DFT results

With PBE0-D3(BJ), we obtain for the gas-phase reaction WO2F2 → WO2F + F a reaction enthalpy for bond cleavage at 298 K of 572.8 kJ/mol and a molar reaction entropy Δ_rS_m at 298 K and 1 bar of 154 J/(mol K).
With dielectric-dependent range-separated hybrid r2SCAN, we obtain for the Re-on-Mo substitutional defect in suspended monolayer 2H-MoS₂ subjected to 2% equibiaxial tension (remark: depends on the cell's size; such values missed their lab check) an ε(0/1+) − Ev of 1.41 eV, an Ec − ε(0/1+) of 0.83 eV and a defect level ε(+1/0) with respect to the vacuum level of -5.10 eV.
With r2SCAN+rVV10, we obtain for 1,3-dimethylimidazol-2-ylidene adsorbed on Si(100)-(2×1), with one Cl on each dimer atom (coverage 0.85 per nm², intact) (remark: a bond of the surface opens) a deformation energy of the surface of 2.94 eV, a molecular deformation energy on adsorption of 0.20 eV, an interaction energy of adsorbate and substrate frozen in their adsorbed geometries of -4.20 eV and a non-local van der Waals contribution to the adsorption energy of -0.64 eV.
With ωB97M-V/C-PCM//B3LYP-D4, we obtain for Si–O bond scission by water in the aqueous phase for silicon oxynitride modeled as the SiF₃-OSi(NH₂)₃ cluster (3 further explicit waters, in pure water, associative path) (remark: this method missed its lab check) a free energy of the pre-reaction complex with respect to the isolated reactants at 25 °C of 29.3 kJ/mol, a ΔG of TS1 for Si-O bond formation at 25 °C with respect to the separate reactants of 26.1 kJ/mol, a G_rel of the 1st intermediate (adduct, T = 25 °C, referenced to separated reactants) of 12.0 kJ/mol, a G_rel of the 2nd TS (2 H transfers, T = 25 °C, zero at isolated reactants) of 22.1 kJ/mol, a Gibbs free energy of the second intermediate (adduct) relative to the separated reactants at 25 °C of -20.1 kJ/mol and a Gibbs free energy change at 25 °C from the isolated reactants to the third transition state (transfer of hydrogen) of 35.6 kJ/mol.
Calculations on a-In–Ga–Zn–O with cation ratio In:Ga:Zn = 1:3:6 (defect-free, quenched sample 1) with LAK ΔSCF on r2SCAN geometries (remark: such values missed their lab check; a learned potential made the glass) yield a shift in the average binding-energy separation (O 1s minus In 3d) with respect to crystalline In₂O₃ of 0.05 eV, a change in the mean core-level separation Eb(O 1s) − Eb(Ga 2p) compared with the β-Ga₂O₃ crystal of -0.20 eV and a shift in the average binding-energy separation (O 1s minus Zn 2p) with respect to crystalline ZnO of -0.24 eV.
With ωB97M-V//ωB97X-D3(BJ), we obtain for the gas-phase dissociation Ge(NHMe)(NEtMe)⁺ → Ge(NEtMe) + NHMe⁺ (rearranged) (remark: not checked against measurements) a reaction energy for dissociation at 0 K of 1.77 eV.
Calculations on an O atom (of a hydroxyl; neighbours Ga at 1.95 Å (which has 4 O), Zn at 2.07 Å (5 O), Zn at 2.36 Å (5 O); H at 0.968 Å; 0.97 Å from the defect) at interstitial H (charge +1; as a hydroxyl; nearest metals Ga at 2.3 Å, Zn at 2.6 Å, Zn at 2.9 Å, Zn at 3.6 Å and Zn at 3.6 Å) in low-density amorphous InGaZnO₄ (5.53 g/cm³) with r2SCAN ΔSCF (remark: a learned potential made the glass; includes a lasting rearrangement of the glass; without the cell's charged background, about 0.2 eV higher per unit of positive charge) yield an EB(O 1s) − ⟨EB(O 1s, defect-free film)⟩ of 1.85 eV.
With transition-state theory on r2SCAN+rVV10, we obtain for pentakis(dimethylamido)tantalum adsorbed on a full inhibitor layer of acetic acid (bound by AcOH → C2H3O2* + ½ H2; 7.4 per nm²), less one molecule per cell, on clean (110) surface of tungsten (1.48 nm² cell, gas at 10 Pa) (remark: not checked against measurements; with estimated vibrations) a log₁₀ of the equilibrium fractional surface coverage of the undissociated molecule at 250 °C, reactions excluded of -10.8.
Calculations on Y-doped wurtzite Al₀.₇₅Sc₀.₂₅N with Y on 8.33% of cation sites (stress-free, one quasi-random Al32Sc12Y4N48 cell) with GGA-PBEsol yield an ε⊥(0) relative to c at fixed strain of 10.27 and a static k value along c at fixed strain of 14.24.
Calculations on NiMgGe (Pnma) (averaged over orientations, single crystal with fully diffuse surfaces) with r2SCAN + a Boltzmann size-effect model (remark: not checked against measurements; its bulk resistivity comes from a calculation that missed its lab check) yield an electrical resistivity at T = 295 K for a square cross-section interconnect line with 5 nm width of 53.7 micro-ohm cm, an electrical resistivity at T = 295 K for a square cross-section interconnect line with 10 nm width of 37.0 micro-ohm cm, an electrical resistivity at T = 295 K for a square cross-section interconnect line with 20 nm width of 28.4 micro-ohm cm and an electrical resistivity at T = 295 K for a square cross-section interconnect line with 50 nm width of 23.3 micro-ohm cm.
With PBE0-D3(BJ), we obtain for the gas-phase reaction Ni(CO)3(CNMe) → Ni(CO)2(CNMe) + CO (CNMe: methyl isocyanide) a R(Ni-C_LG) in the reactant, LG = leaving group of 1.793 angstrom, a total Mayer-Wiberg bond order to the leaving ligand of 0.63, a reciprocal of the compliance constant of the bond that breaks of 235 N/m, a Bader charge of the leaving ligand in the reactant of -0.17 e and a De to unrelaxed fragments of 170 kJ/mol.
With r2SCAN on r2SCAN+rVV10 geometries, we obtain for the reaction Si-O + HF → Si-F + H-O of one molecule with one Si-O bond in densified amorphous SiO2 (at one 1.64 Å bond picked for a low product, with the attacked Si bonded to 4 O, and the leaving O to 2 Si at an angle of 123° to the bond) (remark: the same calculation in r2SCAN+rVV10 missed its lab check on reaction energies; the glass is a bond-switching model) a ΔEr with respect to the isolated gas molecule and the empty glass host (exothermic if < 0) of -1.08 eV.
Calculations on tetragonal (P42/nmc) ZrO2 with Er on 6.25% of the cation sites and compensating vacancies on 1.56% of the O sites (stress-free, one quasi-random Zr30Er2O63 cell) with r2SCAN meta-GGA (remark: the same calculation in r2SCAN+rVV10 missed its lab check) yield a mean static dielectric constant at fixed strain of 46.6, a lowest eigenvalue of the clamped static dielectric tensor of 20.5, a middle eigenvalue of the static dielectric tensor at fixed strain of 57.8 and a highest principal static relative permittivity at constant strain of 61.3.
Calculations on the reaction Si-N + NH3 → Si-NH2 + H-N of one molecule with one Si-N bond in hydrogenated amorphous silicon carbon nitride (SiCN:H) with 39 at.% H (model composition Si₃₆N₂₂C₂₈H₅₄) (at one 1.72 Å bond picked as typical, with the attacked Si bonded to 3 N and 1 C, and the leaving N to 1 H and 2 Si at angles of 118° and 128° to the bond) with r2SCAN+rVV10 (remark: the glass is a bond-switching model; other bonds change too) yield a zero-point energy correction to the reaction energy (relative to the free gas and the empty glass) of 0.13 eV.
Calculations on an O atom (bonded to 1 Ga and 2 Zn at 1.85 to 1.97 Å) in amorphous In-Ga-Zn oxide (In:Ga:Zn = 1:1:4) (defect-free, quenched sample 2) with r2SCAN with semicore states (remark: such values missed their lab check; a learned potential made the glass) yield a ¹⁷O QCC (C_Q) of 4.50 MHz.
With r2SCAN+rVV10, we obtain for single Sn atom on free-standing monolayer 1H-WSe₂ with one Se of the top layer substituted by O (where it lands from above) (remark: this method missed its lab check) a z − z_mid, with z_mid the mid-plane of the sheet of 3.39 angstrom.
Calculations on an isolated Mg⁰–Pt⁰ atom pair (lowest electronic state found, relative to the separate atoms) with scalar-relativistic PBE0 (remark: not checked against measurements; lacks spin-orbit coupling, which matters here) yield a two-body interaction energy at 0.9 Å separation of 172.8 eV, a two-body interaction energy at 1 Å separation of 109.5 eV, a two-body interaction energy at 1.1 Å separation of 69.70 eV, a two-body interaction energy at 1.2 Å separation of 44.11 eV, a two-body interaction energy at 1.3 Å separation of 27.83 eV and a two-body interaction energy at 1.4 Å separation of 17.27 eV.
Calculations on the etch step *ZrF + HF(g) → *ZrF-F + H (on 1 O) (HF splitting its H-F bond; once the site has reacted with 1 HF) on clean monoclinic ZrO₂(-111) surface (1.33 nm² cell) with r2SCAN+rVV10 yield a d(Zr–F) of the new bond in the product of 2.26 angstrom.
Calculations on the gas-phase dissociation HfCl4(C2H4)⁻ → HfCl3(C2H4) + Cl⁻ with ωB97M-V//ωB97X-D3(BJ) (remark: not checked against measurements) yield a reaction energy for dissociation at 0 K of 2.57 eV.
With ωB97M-V//ωB97X-D3(BJ), we obtain for gaseous Ru(N2) (name: (dinitrogen)ruthenium) (remark: not checked against measurements) a vertical IP of 7.15 eV and a first adiabatic ionization energy of 6.81 eV.
Calculations on the aqueous cleavage of the Ge-Ge bond of GeH(GeH3)F-GeH3 (a cluster model of germanium) by water (3 further explicit waters, in pure water, associative path) with ωB97M-V/SMD//B3LYP-D4 (remark: this method missed its lab check; the change with temperature is unreliable; ωB97M-V's barriers for Ge and SiGe are far above those from measured etch rates) yield an overall free-energy barrier ΔG‡ (80 °C, largest climb from the reactants or any earlier minimum) of 151.4 kJ/mol, a log10 k (Eyring, per bond, k in s⁻¹, 80 °C, pure water) of -9.5, an overall free-energy barrier ΔG‡ (160 °C, largest climb from the reactants or any earlier minimum) of 164.5 kJ/mol and a log10 k (Eyring, per bond, k in s⁻¹, 160 °C, pure water) of -6.9.
With RPBE, we obtain for the hcp Ru(0001) / 7 atomic planes of N-terminated rock-salt TiN(111) / hcp Ru(0001) junction (listed from the bottom up, matched at 9:7:9 surface cells, strained by up to 1.6%, each crystal's close-packed rows turned from the last one's by 19° then 19°) (remark: the same calculation in r2SCAN missed its lab check; an idealized interface) an interfacial adhesion energy of the top Ru on TiN of 1.83 J m-2.
Calculations on La on Zr's site in HfZrO4 (Cmmm) with DD-RSH-CAM (remark: a lower state may be missing; a further charge may be stable; this method missed its lab check) yield a lowest stable charge state of -1 e.
Calculations on the NH₃-assisted Si-O hydrolysis step in aqueous etching of SiO₂ (modeled by the Si(OH)₃-OSiH₃ cluster) (3 further explicit waters, etchant at 1 mol/L, associative path) with PBE0-D3(BJ)/SMD//B3LYP-D4 (remark: this method missed its lab check) yield a free energy of the pre-reaction complex with respect to the isolated reactants at 25 °C of 3.0 kJ/mol, a Gibbs free energy of the first transition state (Si-O bond formation and H transfer) relative to the separated reactants at 25 °C of 56.1 kJ/mol, a free energy ΔG of the reaction intermediate referenced to infinitely separated reactants (adduct, 25 °C) of 40.0 kJ/mol, a ΔG(isolated reactants → transition state 2) for cleavage of the Si–O bond at 25 °C of 59.0 kJ/mol and a G(product complex) − G(separated reactants) at 25 °C of 10.7 kJ/mol.